PBEsol run on β-Si3N4(0001) with surface densities of 6.0 nm⁻² for NH2 and 6.0 nm⁻² for NH, band of the wag of NH2 bonded to Hf and Si (mixed with the twist of NH2 bonded to Hf and Si; antisymmetric Si-N stretch of N bonded to Hf and two Si; the 2nd highest in wavenumber of 4 such; one mode per cell) at the reacting site after the step N-H* + HfI4 → N-HfI3* + HI, 1.5 nm² surface cell (remark: not checked against measurements; the product may have lower forms) finished: IR band intensity per simulation cell (electric field along the surface normal) = 6.2 km/mol
PBEsol run on amorphous InGaZnO4 with 6.9 OH per nm², band of the symmetric Si-Cl stretch of Cl bonded to Si (the 2nd highest in wavenumber of 3 such; one mode per cell) at the reacting site before the step O-Si(SiCl3)Cl2* + H2O → O-Si(SiCl3)Cl(OH)* + HCl (earlier: Si2Cl6 binds at O-H and loses Cl as HCl; SiCl3 = trichlorosilyl), 1.2 nm² cell (remark: not checked against measurements; one small patch, and a learned potential made the glass; rough, from few k-points) finished: IIR per cell (in-plane, x + y) = 210 km/mol
rev-vdW-DF2 run on clean (111) surface of rhodium, band of the symmetric Mo-O stretch of O bonded to Mo and Rh (one mode per cell) at the reacting site before the step MoO2Cl* → MoO2* + Cl* (earlier: MoO2Cl2 dissociates at its bond to Cl), 1.0 nm² surface cell (remark: not checked against measurements) finished: IR band intensity per simulation cell (electric field along the surface normal) = 1.1 km/mol
rev-vdW-DF2 run on AlN(10-10) with 1 ML NH2 atop surface Al and 1 ML H atop surface N (one per site), band of the wag of NH2 bonded to Al and Hf (mixed with the twist of NH2 bonded to Al and Hf; one mode per cell) at the reacting site after the step N-H* + HfCl4 → N-HfCl3* + HCl, 0.9 nm² surface cell (remark: not checked against measurements; the product may have lower forms) finished: IR band intensity per simulation cell (electric field along the surface normal) = 39 km/mol
rev-vdW-DF2 run on α-cristobalite SiO2(101) with 4.9 single silanols per nm², band of the Si-O stretch of OH bonded to Si (mixed with the motion of the slab's own bonds; bend of OH bonded to Si; the lower in wavenumber of 2 such; 2 modes per cell) at the reacting site after the step Mg-O-H* + HfCl4 → Mg-O-HfCl3* + HCl (earlier: MgCp2 binds at O-H and loses Cp as CpH, then H2O replaces the grafted group's Cp with OH, releasing CpH), 1.6 nm² cell (remark: not checked against measurements; the product may have lower forms) finished: IR band intensity per simulation cell (electric field along the surface normal) = 16 km/mol
PBEsol run on clean (0001) surface of ruthenium, band of the symmetric Ru-O stretch of OH bonded to three Ru (one mode per cell) at the reacting site after the step H2O → OH* + H* (H2O dissociates at a bond to H), 1.0 nm² surface cell (remark: not checked against measurements; the product may have lower forms) finished: IR band intensity per simulation cell (electric field along the surface normal) = 1.5 km/mol
PBEsol run on clean (111) surface of iridium, band of the in-plane vibration of H bonded to three Ir (the higher in wavenumber of 2 such; one mode per cell) at the reacting site after the step Ru(EtCp)2 → C14H17Ru* + H* (Ru(EtCp)2 dissociates at a C-H bond of an ethyl's CH3), 1.0 nm² surface cell (remark: not checked against measurements; the product may have lower forms) finished: IR band intensity per simulation cell (electric field along the surface normal) = 0.0 km/mol
rev-vdW-DF2 run on clean (111) surface of aluminum, band of the Al-F stretch of F bonded to Al and Mo (the lower in wavenumber of 2 such; 3 modes per cell) at the reacting site after the step MoF6 → MoF5* + F*, 1.1 nm² surface cell (remark: not checked against measurements; the product may have lower forms) finished: IR band intensity per simulation cell (electric field along the surface normal) = 3.2 km/mol
r2SCAN+rVV10 run on bare α-Al2O3(0001) slab, band of the rock of CH3 bonded to Si (the lower in wavenumber of 2 such; one mode per cell) at the reacting site after the step SiMe2(NMe2)2 → SiMe2(NMe2)* + NMe2*, 1.4 nm² surface cell (remark: not checked against measurements; other bonds also changed, which the equation doesn't show; the product may have lower forms) finished: IR band intensity per simulation cell (electric field along the surface normal) = 0.5 km/mol
rev-vdW-DF2 run on clean Si(001)-2×1, with its top two layers of Ge, band of the As-H stretch of AsH2 bonded to Ge (2 modes per cell) at the reacting site after the step AsH3(g) → AsH2* + H* (at the two atoms of one dimer (bare Ge and bare Ge)), 2.4 nm² surface cell (remark: not checked against measurements; the product may have lower forms) finished: IR band intensity per simulation cell (electric field along the surface normal) = 3.8 km/mol
r2SCAN+rVV10 run on hydroxylated wurtzite ZnO(10-10) slab bearing 3.0 terminal OH groups, 3.0 bridging OH groups and 3.0 H2O molecules per square nanometer, band of the Zn-O stretch of OH2 bonded to Zn (mixed with the antisymmetric Zn-O stretch of OH bonded to three Zn; 4 modes per cell), 1.3 nm² surface cell (remark: not checked against measurements) finished: IR band intensity per simulation cell (electric field along the surface normal) = 24 km/mol
rev-vdW-DF2 run on GaAs(110) with 1 ML OH atop surface Ga and 1 ML H atop surface As (one per site), band of the torsion of OH bonded to Ga (mixed with the skeletal bend at Mo bonded to Cl and three O; the 3rd highest in wavenumber of 3 such; one mode per cell) at the reacting site after the step O-H* + MoO2Cl2 → O-MoO2Cl* + HCl, 1.4 nm² surface cell (remark: not checked against measurements; the product may have lower forms; less sure, as it couples to atoms that were held) finished: IR band intensity per simulation cell (electric field along the surface normal) = 0.2 km/mol